Computed values

TaRu2Be (Fm-3m) | r2SCAN | density ρ 12.04 g/cm3 | formation energy with respect to competing phases 60 meV/atom | cohesive energy Ec 6.48 eV per atom | DOS at EF 0.77 per eV per atom
Mo3Sb7 (Im-3m) | r2SCAN | density ρ 8.51 g/cm3 | formation energy with respect to competing phases 1 meV/atom | cohesive energy Ec 3.47 eV per atom | DOS at EF 0.90 per eV per atom
MgZnGa2 (Pnma) | r2SCAN | density ρ 5.51 g/cm3 | formation energy with respect to competing phases 35 meV/atom | cohesive energy Ec 2.30 eV per atom | DOS at EF 0.26 per eV per atom
2H-AgFeO2 | r2SCAN+U | density ρ 6.51 g/cm3 | formation energy with respect to competing phases -30 meV/atom [experiment: AgFeO2 (delafossite, R-3m): density 6.39 g/cm³ (single crystal, Berman balance in toluene)]
V4AlC3 MAX phase (P63/mmc) | r2SCAN | density ρ 5.33 g/cm3 | formation energy with respect to competing phases 13 meV/atom | cohesive energy Ec 6.25 eV per atom | DOS at EF 0.39 per eV per atom [experiment: density 5.16 g/cm³ (theoretical density from lattice parameters)]
Sr3ReN4 (Fmm2) | r2SCAN | density ρ 6.10 g/cm3 | formation energy with respect to competing phases 144 meV/atom | cohesive energy Ec 4.81 eV per atom | DOS at EF 0.41 per eV per atom
Lu5Pb3 (P63/mcm) | r2SCAN | density ρ 11.49 g/cm3 | formation energy with respect to competing phases -73 meV/atom | cohesive energy Ec 4.35 eV per atom | DOS at EF 0.49 per eV per atom
Li2HgSiO4 (I-42m) | r2SCAN | density ρ 5.75 g/cm3 | formation energy with respect to competing phases 22 meV/atom | cohesive energy Ec 4.59 eV per atom
corundum-type Tl2O3 | HSE06 | density ρ 10.70 g/cm3 | formation energy with respect to competing phases 30 meV/atom [experiment: Tl2O3 (Ia-3): density 10.11 g/cm³]
olivine MgMnSiO4 | r2SCAN+rVV10 | density ρ 3.73 g/cm3 | formation energy with respect to competing phases -2 meV/atom | cohesive energy Ec 5.86 eV per atom
BaCo(PO4)F (P212121) | r2SCAN+U | density ρ 4.87 g/cm3 | formation energy with respect to competing phases -12 meV/atom
AgGaTeSe (Cc) | r2SCAN | density ρ 5.76 g/cm3 | formation energy with respect to competing phases 11 meV/atom | cohesive energy Ec 3.06 eV per atom
MgCd2O3 (Cmcm) | r2SCAN | density ρ 5.92 g/cm3 | formation energy with respect to competing phases 93 meV/atom | cohesive energy Ec 3.79 eV per atom
Ag2ZnSnS4 (I-42m) | r2SCAN+rVV10 | density ρ 4.86 g/cm3 | formation energy with respect to competing phases 27 meV/atom | cohesive energy Ec 3.44 eV per atom [experiment: Ag2ZnSnS4 (pirquitasite, I-4): density 4.822 g/cm³ (X-ray density, natural mineral)]
Cu6TiO8 (I422) | r2SCAN+U | density ρ 4.96 g/cm3 | formation energy with respect to competing phases 106 meV/atom
SnSb2Te3 (P-3m1) | r2SCAN+rVV10 | density ρ 6.47 g/cm3 | formation energy with respect to competing phases 23 meV/atom | cohesive energy Ec 2.91 eV per atom | DOS at EF 0.50 per eV per atom
YMgIn (P63/mmc) | r2SCAN | density ρ 5.06 g/cm3 | formation energy with respect to competing phases 63 meV/atom | cohesive energy Ec 3.20 eV per atom | DOS at EF 0.18 per eV per atom
Y4Si2O7S3 (I41/amd) | r2SCAN | density ρ 4.43 g/cm3 | formation energy with respect to competing phases -3 meV/atom | cohesive energy Ec 6.58 eV per atom [experiment: Y4Si2O7S3 (phase not stated): density 4.451 g/cm³ (100 K, X-ray density)]
SrZr3N4 (R-3m) | r2SCAN | density ρ 6.55 g/cm3 | formation energy with respect to competing phases 8 meV/atom | cohesive energy Ec 6.51 eV per atom | DOS at EF 0.21 per eV per atom
Ti3GaO (Cmcm) | r2SCAN+rVV10 | density ρ 5.72 g/cm3 | formation energy with respect to competing phases -21 meV/atom | cohesive energy Ec 5.61 eV per atom | DOS at EF 0.65 per eV per atom
ZnV13O18 (P1) | r2SCAN+U | density ρ 4.84 g/cm3 | formation energy with respect to competing phases 92 meV/atom
YAu3Ga2 (Pnma) | r2SCAN | density ρ 11.58 g/cm3 | formation energy with respect to competing phases 16 meV/atom | cohesive energy Ec 3.92 eV per atom | DOS at EF 0.28 per eV per atom
PtSbTe (P213) | PBEsol | density ρ 10.54 g/cm3 | formation energy with respect to competing phases 37 meV/atom | DOS at EF 0.45 per eV per atom
Sr2CaCu6(BO3)6 (C2) | r2SCAN+U | density ρ 3.99 g/cm3 | formation energy with respect to competing phases 32 meV/atom
AgCuHgGeTe4 (I-4) | r2SCAN | density ρ 6.52 g/cm3 | formation energy with respect to competing phases 2 meV/atom | cohesive energy Ec 2.66 eV per atom
In2MoO6 (P42/mnm) | r2SCAN | density ρ 6.33 g/cm3 | formation energy with respect to competing phases 79 meV/atom | cohesive energy Ec 4.95 eV per atom
CuAlP2S6 (R3) | r2SCAN+rVV10 | density ρ 2.90 g/cm3 | formation energy with respect to competing phases 3 meV/atom | cohesive energy Ec 3.89 eV per atom
Hf3GeC (Cmcm) | r2SCAN | density ρ 12.34 g/cm3 | formation energy with respect to competing phases 6 meV/atom | cohesive energy Ec 6.98 eV per atom | DOS at EF 0.45 per eV per atom
Zr10Sn3Bi3 (P-62m) | r2SCAN+rVV10 | density ρ 8.54 g/cm3 | formation energy with respect to competing phases 7 meV/atom | cohesive energy Ec 5.43 eV per atom | DOS at EF 0.62 per eV per atom
Sr8Bi5Cl (I-4) | r2SCAN+rVV10 | density ρ 5.82 g/cm3 | formation energy with respect to competing phases 43 meV/atom | cohesive energy Ec 3.43 eV per atom
Ti2TaMo2 (R-3m) | OFR2 | density ρ 9.63 g/cm3 | DOS at EF 1.22 per eV per atom
Ag2CdGeTe2Se2 (C2) | r2SCAN | density ρ 5.76 g/cm3 | formation energy with respect to competing phases 19 meV/atom | cohesive energy Ec 2.82 eV per atom